First-principles data

Compound  Symmetry  Functional  Remark  Pugh's ductility index (B/G)  Longitudinal speed of sound [km s⁻¹]  Shear sound velocity [km s⁻¹]  Debye velocity [km s⁻¹]  Debye temperature [K]  Minimum phonon thermal conductivity [W/m-K]
Y-Ni-Cu compound Y8NiCu2  C2/m, no. 12  r²SCAN  metallic, and in good metals electrons carry most of the heat  2.42  3.95  2.04  2.28  230  0.51
ordered Hg0.5Cd0.5S  I-42d, no. 122  r2SCAN+rVV10  -  4.29  3.64  1.53  1.73  176  0.43
Y6Se2S3  R-3m, no. 166  r²SCAN  metallic, and in good metals electrons carry most of the heat  2.00  5.16  2.83  3.15  327  0.73
CaPt(BO3)2  R-3, no. 148  r²SCAN  -  2.31  6.31  3.30  3.70  500  1.5